DFT results

rev-vdW-DF2 predicts that F absorbed interstitially below the stepped Mo(321) surface (most favorable subsurface site in the top 2.15 Å for the most weakly adsorbed atom at a coverage of 10.8 F atoms per nm² (6 per supercell), the rest left on the surface) has a F vib. freq. (fixed host, min. of 3 modes) of 290 cm^-1, an intermediate frequency among the three frozen-host vibrational modes of the fluorine atom of 337 cm^-1 and a highest of the three vibrational frequencies of F (host atoms fixed) of 468 cm^-1.
rev-vdW-DF2 gives F occupying an interstitial site under the (110) surface of CsCl-structure RuSi with mixed Ru/Si termination (least strongly bound atom of the F adlayer (5.5 nm⁻², 4 per cell), lowest-energy site at a depth of 2.15 to 4.3 Å, other adatoms remaining on the surface) (remark: a host atom moved far off its site; metastable, as a structure with a displaced host atom lies lower) a F vib. freq. (fixed host, min. of 3 modes) of 192 cm^-1, an intermediate frequency among the three frozen-host vibrational modes of the fluorine atom of 254 cm^-1 and a highest of the three vibrational frequencies of F (host atoms fixed) of 348 cm^-1.
rev-vdW-DF2 predicts that F in a subsurface interstice of the Mo/Si-terminated tetragonal MoSi2(110) slab (least strongly bound atom of the F adlayer (5.6 nm⁻², 3 per cell), lowest-energy site at a depth of 2.15 to 4.3 Å, other adatoms remaining on the surface) (remark: run without spin, though it may be magnetic; metastable, as a structure with a displaced host atom lies over 1 eV lower) has a F vib. freq. (fixed host, min. of 3 modes) of 302 cm^-1, an intermediate frequency among the three frozen-host vibrational modes of the fluorine atom of 322 cm^-1 and a highest of the three vibrational frequencies of F (host atoms fixed) of 378 cm^-1.
rev-vdW-DF2 gives atomic F on the ferromagnetic Co(0001) surface (F coverage 2.1 atoms/nm², lowest-energy site) a F vib. freq. (fixed host, min. of 3 modes) of 127 cm^-1, an intermediate frequency among the three frozen-host vibrational modes of the fluorine atom of 136 cm^-1 and a highest of the three vibrational frequencies of F (host atoms fixed) of 351 cm^-1.
rev-vdW-DF2 predicts that interstitial F in the Pd(111) subsurface (least strongly bound atom of the F adlayer (10.1 nm⁻², 6 per cell), lowest-energy site at a depth of 2.15 to 4.3 Å, other adatoms remaining on the surface) (remark: metastable, as a structure with a displaced host atom lies over 1 eV lower) has a F vib. freq. (fixed host, min. of 3 modes) of 157 cm^-1, an intermediate frequency among the three frozen-host vibrational modes of the fluorine atom of 175 cm^-1 and a highest of the three vibrational frequencies of F (host atoms fixed) of 514 cm^-1.
r2SCAN gives a single F atom inserted into amorphous Ta50Si20N30 (most stable site in one supercell, with Ta atoms at 2.15, 2.27, 2.28 and 2.45 Å) (remark: a most stable site has a host atom moved to another place, and a lower one may have been missed; a learned potential made the glass) an ω_min of the three F vibrational modes in the frozen-host approximation of 238 cm^-1, a partial-Hessian vibrational frequency (only the F atom displaced, middle of three modes) of 304 cm^-1 and a highest of the three F vibrational frequencies with host atoms fixed of 419 cm^-1.